According to r²SCAN+U and HSE06, F4NiRh in P-1, No. 2 has a strongest IR peak position of 399 1/cm, an intensity of the strongest infrared line of 408 km/mol, a total infrared intensity of 1605 km/mol and a frequency of the highest polar LO mode of 657 1/cm.
According to r²SCAN+U, MgO12V5 in P1, No. 1 (300 K) has a median mean free path of heat carriers of 7.9 nm, a median v_g of heat-carrying phonons of 2.8 km/s and a median heat-carrier lifetime of 2.9 ps.